First-principles data

crystal  space group  case  theory  remark  average electron effective mass [mₑ]  experimental value
Cs2NaYbCl6  Fm-3m  +2.4% biaxial strain in the (001) plane  HSE06  -  0.39  -
GeSi7  Cm  +0.8% biaxial strain in the (010) plane  LDA  doubtful  0.27  -
Fr2AsOF5  I4mm, tetragonal  -1.6% uniaxial strain along [110]  MVS  -  0.69  -
3R-MoSe2  R3m  -2% uniaxial strain along [0001]  HSE06+D3  -  0.53  MoSe2 (P63/mmc): electron mass 0.8 m_e (monolayer)